First-principles data

When Rh(111) deposited on TaIr3(111) is calculated with r2SCAN+rVV10, the W_sep is 5.70 J/m^2, the shortest interatomic distance across the interface is 2.68 Å and the CPD is -0.275 eV. When cubic HfO2(110) deposited on SiGe(110) is calculated with r2SCAN+rVV10, the W_sep is 1.36 J/m^2, the shortest interatomic distance across the interface is 1.66 Å and the potential step due to the interface dipole is -1.32 eV.